Computed values

isopropyl alcohol adsorbate on the bare Cu(100) surface, coverage 0.99 per nm², intact / vdW-DF2 / shortest bond from adsorbate O to surface Cu 2.26 Å